Computed values

compound & space group & theory & remark & result \\
\hline
NbZn₁₆ & Cmcm & r²SCAN+rVV10//rev-vdW-DF2 & not checked against measurements & temperature-dependent free energy of formation evaluated at 200 °C in the harmonic approximation -0.045 eV/atom; temperature-dependent free energy of formation evaluated at 300 °C in the harmonic approximation -0.043 eV/atom; temperature-dependent free energy of formation evaluated at 400 °C in the harmonic approximation -0.041 eV/atom \\
Pt₂Al & Pnma & RPBE//rev-vdW-DF2 & not checked against measurements & temperature-dependent free energy of formation evaluated at 200 °C in the harmonic approximation -0.837 eV/atom; temperature-dependent free energy of formation evaluated at 300 °C in the harmonic approximation -0.836 eV/atom; temperature-dependent free energy of formation evaluated at 400 °C in the harmonic approximation -0.835 eV/atom \\
pyrite-type SiP₂ & Pa3̄ & r²SCAN+rVV10//rev-vdW-DF2 & not checked against measurements & free energy of formation from the elements (solid Si + black phosphorus) at 200 °C, harmonic approximation -0.162 eV/atom; free energy of formation from the elements (solid Si + black phosphorus) at 300 °C, harmonic approximation -0.159 eV/atom; free energy of formation from the elements (solid Si + black phosphorus) at 400 °C, harmonic approximation -0.157 eV/atom \\
Rh₅Si₃ & Pbam & RPBE//rev-vdW-DF2 & not checked against measurements & temperature-dependent free energy of formation evaluated at 200 °C in the harmonic approximation -0.747 eV/atom; temperature-dependent free energy of formation evaluated at 300 °C in the harmonic approximation -0.750 eV/atom; temperature-dependent free energy of formation evaluated at 400 °C in the harmonic approximation -0.752 eV/atom \\
CuAl2-type Mo₂B & - & optB88-vdW//rev-vdW-DF2 & not checked against measurements & temperature-dependent free energy of formation evaluated at 200 °C in the harmonic approximation -0.300 eV/atom; temperature-dependent free energy of formation evaluated at 300 °C in the harmonic approximation -0.302 eV/atom; temperature-dependent free energy of formation evaluated at 400 °C in the harmonic approximation -0.304 eV/atom \\
NbO & Pm3̄m & optB88-vdW//rev-vdW-DF2 & not checked against measurements; has imaginary modes & formation free energy at 200 °C including harmonic vibrational contributions, with solid Nb and O₂ gas at 1 bar as reference states -1.999 eV/atom; formation free energy at 300 °C including harmonic vibrational contributions, with solid Nb and O₂ gas at 1 bar as reference states -1.952 eV/atom; formation free energy at 400 °C including harmonic vibrational contributions, with solid Nb and O₂ gas at 1 bar as reference states -1.905 eV/atom \\
Ni₃B & Pnma & rev-vdW-DF2 & not checked against measurements & temperature-dependent free energy of formation evaluated at 200 °C in the harmonic approximation -0.276 eV/atom; temperature-dependent free energy of formation evaluated at 300 °C in the harmonic approximation -0.278 eV/atom; temperature-dependent free energy of formation evaluated at 400 °C in the harmonic approximation -0.280 eV/atom \\
Zr₂Al₃ & Fdd2 & rev-vdW-DF2 & not checked against measurements & temperature-dependent free energy of formation evaluated at 200 °C in the harmonic approximation -0.495 eV/atom; temperature-dependent free energy of formation evaluated at 300 °C in the harmonic approximation -0.489 eV/atom; temperature-dependent free energy of formation evaluated at 400 °C in the harmonic approximation -0.483 eV/atom \\
cubic ZrN & - & r²SCAN+rVV10//rev-vdW-DF2 & not checked against measurements & formation free energy at 200 °C including harmonic vibrational contributions, with solid Zr and N₂ gas at 1 bar as reference states -1.795 eV/atom; formation free energy at 300 °C including harmonic vibrational contributions, with solid Zr and N₂ gas at 1 bar as reference states -1.746 eV/atom; formation free energy at 400 °C including harmonic vibrational contributions, with solid Zr and N₂ gas at 1 bar as reference states -1.699 eV/atom \\
C15 ZrZn₂ & Fd3̄m & r²SCAN+rVV10//rev-vdW-DF2 & not checked against measurements & temperature-dependent free energy of formation evaluated at 200 °C in the harmonic approximation -0.364 eV/atom; temperature-dependent free energy of formation evaluated at 300 °C in the harmonic approximation -0.358 eV/atom; temperature-dependent free energy of formation evaluated at 400 °C in the harmonic approximation -0.352 eV/atom \\
TiP & P63/mmc & optB88-vdW//rev-vdW-DF2 & not checked against measurements & free energy of formation from the elements (solid Ti + black phosphorus) at 200 °C, harmonic approximation -1.211 eV/atom; free energy of formation from the elements (solid Ti + black phosphorus) at 300 °C, harmonic approximation -1.205 eV/atom; free energy of formation from the elements (solid Ti + black phosphorus) at 400 °C, harmonic approximation -1.199 eV/atom \\
orthorhombic SiP & Cmc2₁ & RPBE//rev-vdW-DF2 & not checked against measurements & free energy of formation from the elements (solid Si + black phosphorus) at 200 °C, harmonic approximation -0.176 eV/atom; free energy of formation from the elements (solid Si + black phosphorus) at 300 °C, harmonic approximation -0.176 eV/atom; free energy of formation from the elements (solid Si + black phosphorus) at 400 °C, harmonic approximation -0.175 eV/atom \\